First-principles data

formula, case, method, remark, reaction energy of ligand uptake [eV]
"fluorinated monoclinic HfO2(-111), with 18.3 F per nm²", "reaction Hf* + TMEDA(g) → Hf(TMEDA)* (TMEDA = tetramethylethylenediamine) at a top Hf atom (originally bonded to 6 F; already out on the surface, 6.3 Å from its lattice site), in a rebuilt form of the surface, 1.31 nm² cell", RPBE//r2SCAN+rVV10, "not checked against measurements; the surface has many rebuilt forms, and lower ones may exist; the surface is metastable, as it has a lower form", -0.34
(-111) facet of HfF4, "reaction Hf(acac)* + F* + Sn(acac)2(g) → Hf(acac)2* + SnF(acac)(g) at a top Hf atom (originally bonded to 6 F), A = 1.78 nm² per surface cell", ωB97M-V//r2SCAN+rVV10, not checked against measurements, -0.72
(01-12) facet of InF3, "reaction In* + en(g) → In(en)* (en = ethylenediamine) at a top In atom (originally bonded to 6 F), A = 1.17 nm² per surface cell", RPBE//r2SCAN+rVV10, not checked against measurements, -1.28
GaF3(01-12) at its fivefold site, "reaction Ga* + F* + Hacnac(g) → Ga(acnac)* + HF(g) (acnac = 4-iminopent-2-en-2-olate) at a top Ga atom (originally bonded to 5 F), 2.01 nm² cell", HSE06-D3(BJ)//r2SCAN+rVV10, not checked against measurements, -1.25
ScF3 (100) facet at its site of sixfold coordination, "reaction Sc(OCH3)2* + F* + Si(CH3)3(OCH3)(g) → Sc(OCH3)3* + SiF(CH3)3(g) at a top Sc atom (originally bonded to 6 F), A = 1.62 nm² per surface cell", rev-vdW-DF2//r2SCAN+rVV10, not checked against measurements, 0.02
CuI(110), "reaction Cu(PMe3)* + PMe3(g) → Cu(PMe3)2* at a top Cu atom (originally bonded to 3 I), 1.52 nm² cell", rev-vdW-DF2//r2SCAN+rVV10, not checked against measurements; includes a rearrangement of the surface, -0.96
(110) facet of MgF2, "reaction Mg* + NMe3(g) → Mg(NMe3)* at a top Mg atom (originally bonded to 5 F), A = 1.58 nm² per surface cell", r2SCAN+rVV10, not checked against measurements, -1.42
bare hexagonal La2O3(0001), "reaction La(tfac)2* + Htfac(g) → La(tfac)3* + H* (on O) (tfac = trifluoroacetylacetonate) at a top La atom (originally bonded to 6 O), 1.20 nm² cell", HSE06-D3(BJ)//r2SCAN+rVV10, not checked against measurements; crowded by its periodic images, -2.10
amorphous HfF4, "reaction Hf(OCH3)2* + F* + CH3OH(g) → Hf(OCH3)3* + HF(g) at a top Hf atom (originally bonded to 6 F), 1.39 nm² cell", ωB97M-V//r2SCAN+rVV10, not checked against measurements; one site of one small amorphous model, 0.29
β-Si3N4(0001) slab whose surface carries 6.0 F atoms and 6.0 NH species per nm², "reaction Si* + F* + CH3SH(g) → Si(SCH3)* + HF(g) at a top Si atom (originally bonded to 3 N and 1 F), A = 1.50 nm² per surface cell", ωB97M-V//r2SCAN+rVV10, not checked against measurements, 0.91
(100)-oriented δ-ZnCl2 surface, "reaction Zn* + Cl* + HI(g) → ZnI* + HCl(g) at a top Zn atom (originally bonded to 4 Cl), A = 1.82 nm² per surface cell", ωB97M-V//r2SCAN+rVV10, not checked against measurements, -0.26
(10-14) facet of FeCl2, "reaction FeI* + Cl* + HI(g) → FeI2* + HCl(g) at a top Fe atom (originally bonded to 5 Cl), A = 1.50 nm² per surface cell", r2SCAN+rVV10, not checked against measurements, -0.05